Calculated properties

Crystal, System, Theory, Remark, Result
a-In–Ga–Zn–O with cation ratio In:Ga:Zn = 1:1:4, "Zn atom (bonded to 4 O; 3.76 Å from the defect) at an O vacancy (charge 0; the missing O was bonded to 4 Zn; nearest metals Zn at 1.6 Å, Zn at 1.9 Å, Zn at 1.9 Å, Zn at 3.0 Å and In at 3.6 Å)", HSE06 on r²SCAN geometries, such values missed their lab check; a learned potential made the glass, ⁶⁷Zn quadrupolar coupling constant C_Q 38.1 MHz
a-In–Ga–Zn–O with cation ratio In:Ga:Zn = 3:1:1, "Zn atom (bonded to 4 O; 2.20 Å from the defect) at an O vacancy holding one H (charge -1; as H on metal; the missing O was bonded to 3 In and 1 Zn; nearest metals In at 2.0 Å, Zn at 2.2 Å, In at 2.3 Å, In at 2.3 Å and Ga at 3.0 Å)", DFT-r2SCAN, "such values missed their lab check; a learned potential made the glass; it may ionize in a larger cell; metals trap two of the electrons, and in HSE06 such forms are almost never as stable as charge +1; includes a lasting rearrangement of the glass", ⁶⁷Zn quadrupolar coupling constant C_Q -27.1 MHz; asymmetry parameter of the nuclear quadrupole interaction 0.83
amorphous indium-zinc oxide (1:2 In:Zn), "Zn atom (bonded to 4 O at 1.92 to 2.07 Å), no defects, quench #5", HSE06 on r²SCAN geometries, such values missed their lab check; a learned potential made the glass, ⁶⁷Zn quadrupolar coupling constant C_Q 21.6 MHz
amorphous Ga-Zn oxide (Ga:Zn = 5:1), "Zn atom (bonded to 5 O; to 4 O without the defect; 2.47 Å from the defect) at interstitial H (charge -1; as a hydroxyl; nearest metals Zn at 2.5 Å, Ga at 2.5 Å, Zn at 2.6 Å, Ga at 2.8 Å and Ga at 3.0 Å)", LAK on r²SCAN geometries, such values missed their lab check; a learned potential made the glass; metals trap two of the electrons, ⁶⁷Zn quadrupolar coupling constant C_Q 20.4 MHz
amorphous indium-zinc oxide (1:3 In:Zn), "Zn atom (bonded to 4 O; 3.76 Å from the defect) at an O vacancy (charge +2; the missing O was bonded to 4 Zn; nearest metals Zn at 1.9 Å, Zn at 2.1 Å, Zn at 2.4 Å, Zn at 2.9 Å and Zn at 2.9 Å)", LAK on r²SCAN geometries, such values missed their lab check; a learned potential made the glass, ⁶⁷Zn quadrupolar coupling constant C_Q -12.3 MHz
amorphous gallium-zinc oxide (1:5 Ga:Zn), "Zn atom (bonded to 5 O; to 4 O without the defect; 3.74 Å from the defect) at interstitial H (charge -1; as a hydroxyl; nearest metals Zn at 2.4 Å, Ga at 2.4 Å, Zn at 2.5 Å, Zn at 2.7 Å and Zn at 2.7 Å)", DFT-r2SCAN, "such values missed their lab check; a learned potential made the glass; metals trap two of the electrons, and in HSE06 such forms are almost never as stable as charge +1; includes a lasting rearrangement of the glass", ⁶⁷Zn quadrupolar coupling constant C_Q 16.0 MHz; asymmetry parameter of the nuclear quadrupole interaction 0.82
amorphous gallium-zinc oxide (1:2 Ga:Zn), "Zn atom (bonded to 4 O; 2.44 Å from the defect) at interstitial H (charge -1; as a hydroxyl; nearest metals Zn at 2.4 Å, Zn at 2.4 Å, Ga at 2.5 Å, Zn at 2.9 Å and Zn at 3.1 Å)", HSE06 on r²SCAN geometries, "such values missed their lab check; a learned potential made the glass; metals trap two of the electrons, and in HSE06 such forms are almost never as stable as charge +1; includes a lasting rearrangement of the glass", ⁶⁷Zn quadrupolar coupling constant C_Q 38.3 MHz
amorphous Ga-Zn oxide (Ga:Zn = 1:1), "Zn atom (bonded to 3 O; to 4 O without the defect; 1.81 Å from the defect) at an O vacancy (charge 0; the missing O was bonded to 1 Ga and 2 Zn; nearest metals Ga at 1.4 Å, Zn at 1.5 Å, Zn at 1.8 Å, Ga at 3.3 Å and Ga at 3.4 Å)", HSE06 on r²SCAN geometries, "such values missed their lab check; a learned potential made the glass; the sign means little, as η is near 1", ⁶⁷Zn quadrupolar coupling constant C_Q -25.5 MHz